Simulation summary

Compound, Symmetry, Case, Method, Remark, Result
theta-Al2O3, -, "N–vacancy pair moving on the O sublattice, path: the lowest for long-range travel along one line, charge +1", r²SCAN, a rival form or path lies close; not checked against measurements, energy barrier to migration with the cell volume changed hydrostatically by -1.5% 2.883 eV; energy barrier to migration with the cell volume changed hydrostatically by +1.5% 2.983 eV; activation energy for migration under -2% biaxial strain in the (001) plane 2.566 eV; activation energy for migration under +2% biaxial strain in the (001) plane 3.256 eV; activation energy for migration with uniaxial stress along [100] giving -1% strain 2.667 eV; activation energy for migration with uniaxial stress along [100] giving +1% strain 3.208 eV
Li2IrIn, F-43m, r2SCAN structure, r²SCAN with spin–orbit coupling + Boltzmann transport with a constant relaxation time, the same calculation in r2SCAN missed its lab check on Hall coefficients for a constant mean free path; the mean Hall coefficient's sign depends on the scattering that is assumed, ordinary Hall coefficient R_0 in the weak-field limit at 295 K (negative for electron-like carriers) 0.389 ×10⁻¹⁰ m³/C
gaseous Ru(allyl), -, name: (allyl)ruthenium, ωB97M-V//ωB97X-D3(BJ), a ground state's spin is unsure; spin-contaminated; lacks the spin-orbit correction, energy of the optimised anion relative to the vertically formed anion 0.00 eV
cubic BAs, F-43m, "interstitial Si, charge +2, no free-carrier scattering, 1e20 defects/cm³", HSE06 (partly with r²SCAN force constants) + T-matrix and Boltzmann transport, "the same calculation in r2SCAN missed its lab check on dopants that give free carriers; from a small supercell, whose images affect the defect strongly", lattice thermal conductivity at 300 K with a boundary scattering length of 20 nm 15.9 W m⁻¹ K⁻¹; lattice thermal conductivity at 300 K with a boundary scattering length of 100 nm 35.8 W m⁻¹ K⁻¹; lattice thermal conductivity at 300 K with a boundary scattering length of 1000 nm 70.6 W m⁻¹ K⁻¹
CaCd2, Imma, "structure optimized with r2SCAN, axes chosen so that c > b > a", GGA-PBEsol, -, "ρ₀λ product along a (constant mean free path approximation) 15.4 ×10⁻¹⁶ Ω m²; product of bulk resistivity and electron mean free path for current along b, with constant mean free path 13.5 ×10⁻¹⁶ Ω m²; ρ₀λ product along c (constant mean free path approximation) 14.0 ×10⁻¹⁶ Ω m²; resistivity scaling figure of merit ρλ (constant-λ approximation, from orientation-averaged σ) 14.3 ×10⁻¹⁶ Ω m²"
free-standing 2H-WSe2 monolayer with O replacing one Se atom and a neighbouring Se atom missing from the same plane, -, -, rev-vdW-DF2, "a lower bound, as the guest's own compounds aren't counted; not checked against measurements", formation energy at q = 0 under tungsten-rich conditions with O2 gas as the oxygen source -0.66 eV; formation energy at q = 0 under selenium-rich conditions with O2 gas as the oxygen source 0.82 eV
α-cristobalite SiO2(101) with 4.9 single silanols per nm², -, "band of the antisymmetric C-H stretch of CH3 bonded to Si (4 modes per cell) at the reacting site after the step O-H* + SiMe3Cl → O-SiMe2Cl* + CH4, 1.6 nm² cell", GGA-PBEsol, such values missed their lab check in r2SCAN+rVV10; the product may have lower forms, intensity-weighted centroid of the harmonic frequencies 3046 cm-1
dissociation of adsorbed cyclo[CH2CH2CH2CH2CH2CH] into cyclo[CH2CH2CH2CH2CHCH]* and H* on Ir(211), -, -, r²SCAN+rVV10//rev-vdW-DF2, not checked against measurements, reaction energy with each species adsorbed separately -0.88 eV
gas-phase dissociation GeMe2(NMe2)⁺ → GeMe(NMe2)⁺ + CH3, -, -, ωB97M-V//ωB97X-D3(BJ), not checked against measurements, 0 K dissociation energy 3.60 eV
P on Si's site near the interface of HfO2/SiO2 on Si0.75Ge0.25(001) strained to Si, -, "3.1 Å into the Si0.75Ge0.25 from interface 1, the upper (001) face of Si0.75Ge0.25 against SiO2", HISS, one site in one model; shallow levels aren't counted, charge state stable throughout the band gap of Si0.75Ge0.25 1 e
B20 RhSi, P2_13, "(110) single crystal, in-plane transport perpendicular to [001], fully diffuse surface scattering (p = 0)", r²SCAN + a Boltzmann size-effect model, not checked against measurements; its bulk resistivity comes from a calculation that missed its lab check; leaves out conduction by topological surface states, resistivity of a 5 nm wide square wire at 295 K 230 uOhm cm; resistivity of a 10 nm wide square wire at 295 K 149 uOhm cm; resistivity of a 20 nm wide square wire at 295 K 107 uOhm cm
reaction (Cp)* → CHCHCHCHCH* on Si-terminated TaSi2(10-12), -, -, optB88-vdW//rev-vdW-DF2, the same calculation in rev-vdW-DF2 missed its lab check, barrier height from the adsorbed reactant to the transition state 1.10 eV
gaseous RuF3, -, name: ruthenium trifluoride, ωB97M-V without VV10//ωB97X-D3(BJ), not checked against measurements, "α_iso (static, electronic) 5.25 Å^3"
charge-compensated Gd/Sc co-doped polar orthorhombic Hf0.5Zr0.5O2 (Pca2_1) with Gd on 6.25% and Sc on 6.25% of cation sites and vacancies on 3.12% of O sites, -, "stress-free, single Hf14Zr14Gd2Sc2O62 special quasirandom structure, collective polarization reversal through the nonpolar tetragonal intermediate", r²SCAN+rVV10, not checked against measurements; the polar phase is strongly distorted; the tetragonal structure is distorted; the reversed state isn't stable, energy barrier to the tetragonal phase 22.3 meV per formula unit
cyclo[CH(CH2CH3)CH2CH2CH2CH2] adsorbed on Co/Si-terminated CoSi2(110), -, -, detailed balance with unit sticking on rev-vdW-DF2, this method missed its lab check on binding energies, log₁₀ of the desorption rate coefficient in s⁻¹ at 200 °C 10.2; log₁₀ of the desorption rate coefficient in s⁻¹ at 300 °C 11.4; log₁₀ of the desorption rate coefficient in s⁻¹ at 400 °C 12.2
gas-phase dissociative ionization e⁻ + Al(iBu)Cl2 → Al(iBu)Cl + Cl⁺ + 2 e⁻, -, -, B2GP-PLYP-D3(BJ)//ωB97X-D3(BJ), not checked against measurements, reaction threshold energy from thermochemistry at 0 K 17.92 eV
Si2N2O, Cmc2_1, "Fe_Si, charge -2, spin 2, about C1 symmetry, nucleus: Si with 1 O at 1.56 Å and 3 N at 1.74 to 1.75 Å, 3.13 Å from the atom with the most spin", HSE, the isotropic part lacks core polarization, eigenvalue of A(²⁹Si) closest to zero -4.89 MHz; ²⁹Si A-tensor principal component of second-largest magnitude -4.95 MHz; largest-magnitude principal value of the ²⁹Si hyperfine tensor -6.70 MHz
rutile TiO2, -, "Cu_Ti, charge +2, spin 5/2, about C1 symmetry, nucleus: O with 2 Ti at 1.89 to 1.99 Å and 1 Cu at 1.96 Å, 1.96 Å from the atom with the most spin, mean of 2 alike", PBEsol on HSE06 geometries, "a lower, rearranged state exists; not a gapped ground state in this method", a_iso(¹⁷O) -13.5 MHz; A_dip(¹⁷O) (A∥ = A_iso + 2A_dip) -4.34 MHz; ¹⁷O quadrupole coupling constant -4.42 MHz; net unpaired spin inside the atomic Voronoi polyhedron 0.167 electrons
substitutional N on the O site in amorphous In-Ga-O (In:Ga = 1:1), -, at an O position whose bonds measured 1.84 and 1.86 Å to Ga and 2.08 Å to In before the defect was introduced, HSE, "a learned potential made the glass; not checked against measurements, and a related check on crystals missed; the RPA puts such levels lower in energy; one site in one model", trap depth E_c − E_t (-/+) 0.43 eV
gaseous OMCTS, -, name: octamethylcyclotetrasiloxane, r²SCAN-D4//ωB97X-D3(BJ), this method's mean absolute error is over its lab check's limit, vertical ionization energy 8.69 eV
clean Mo(110), -, "Mo(CO)6 adsorbed on a full inhibitor layer of CF3COOH (bound by CF3COOH → C2OF3* + O* + ½ H2; 3.9 per nm²), less one molecule per cell,, A = 1.54 nm² per cell", optB88-vdW//r²SCAN+rVV10, not checked against measurements, "molecular E_ads, negative for exothermic adsorption -0.88 eV"
gaseous OsOF3⁻, -, "singlet, anion of: trifluorooxoosmium", ωB97M-V//ωB97X-D3(BJ), -, electronic energy difference (triplet minus singlet) 0.22 eV
ZrSe2 bilayer with antiparallel layers shifting laterally from AbC AcB to AbC BaC stacking order, -, "with +4% biaxial strain applied, stacking notation starts at the bottom, capitals mark anions", r²SCAN+rVV10, this method missed its lab check, shear DW width (FK model) 4.38 nm
gas-phase reaction Rh(hfac)(cod) + NH3 → Rh(NH2)(cod) + Hhfac, -, "cod: 1,5-cyclooctadiene, hfac: hexafluoroacetylacetonato", ωB97M(2)//PBE0-D3(BJ), not checked against measurements, ΔH_298K for the reaction 214.0 kJ mol⁻¹
cyclo[CH(O)CH2CHCHCHCH] adsorbed on Ru(10-15), -, -, RPBE//rev-vdW-DF2, the same calculation in rev-vdW-DF2 missed its lab check, "formation energy E_f with respect to gaseous H2O, CH4 and H2 6.98 eV"
an O vacancy near the interface of amorphous HfO2 on amorphous InGa3Zn2O8, -, "2.5 Å into the amorphous InGa3Zn2O8 from interface 1, at a site bonded to 2 Ga + 1 In", r²SCAN, one site in one model; one charge is only metastable; the glass itself may hold the carrier; includes a wider rearrangement of the stack; not converged with the cell's size; a lower structure may be missing; the same calculation in HSE06 missed its lab check, Fermi level above the amorphous InGa3Zn2O8 VBM at which charge states +2 and +1 have equal formation energy 2.27 eV
Ta segregant at the O-terminated Mo(110)/SiO2(0001) coincidence interface (SiO2 as α-quartz), -, "one impurity atom per 1.19 nm², near-coincidence match of 17:6 surface cells, in-plane rotation 4.7°, misfit accommodated by straining SiO2 -0.9% and -4.3%", r²SCAN, "this method missed its lab check; an idealized interface, with no sites tried inside the SiO2; the partner has distorted; the conductor would break within itself first; the fracture surfaces are metastable; the bare oxygen-rich face may have a lower form", "solute-induced change in the work of separation per solute atom in the Rice-Wang model, solute on the Mo side after fracture (negative = embrittling) 0.46 eV; work of separation with solute minus that without, per area (solute on the Mo side of the fracture) 0.06 J/m²"
CH on the (111) surface of copper, -, -, r²SCAN+rVV10//rev-vdW-DF2, the same calculation in rev-vdW-DF2 missed its lab check, formation energy with CH4(g) and H2(g) as reference states 2.43 eV
amorphous InGaO_x (In/Ga = 1/2), -, "Ga atom (bonded to 6 O at 1.88 to 2.32 Å), defect-free quenched configuration #2", LAK on r²SCAN geometries, such values missed their lab check; a learned potential made the glass, C_Q(⁷¹Ga) 26.6 MHz
scission of AlH2I* into AlHI* and H* on γ-TiAl(110) terminated by Al, -, -, harmonic transition-state theory on r²SCAN+rVV10//rev-vdW-DF2, the same calculation in rev-vdW-DF2 missed its lab check on barriers; the slab's lower magnetic state isn't used, "log10 of the reverse rate coefficient in s⁻¹ per surface site at 300 °C, for unit coverages of the reacting species 8.7; log₁₀ of the surface reaction probability per collision from the gas phase at 300 °C 0.0"
"free-standing h-BN monolayer with one B vacancy and one Ru adatom, at 2% biaxial tensile strain", -, at the transition state for crossing the sheet, r²SCAN+rVV10, -, normal distance to the central plane of the 2D layer 0.06 Å; Q_B(Ru) 1.01 e; local magnetic moment on the Ru atom from Hirshfeld partitioning 0.78 μ_B; net spin magnetization 1 μ_B; nearest-neighbour Ru–N distance 1.80 Å; energy penalty for distorting the sheet 0.72 eV
Br/NiAl(110) with 1.1 Br atoms nm⁻² adsorbed on the originally clean surface, -, "removal of one surface atom as Ni(g), surface area of 0.92 nm² per cell", RPBE//r²SCAN+rVV10, not checked against measurements; an upper bound, "energy of removal at the most favourable site found, using surface ligands where any are needed 4.83 eV"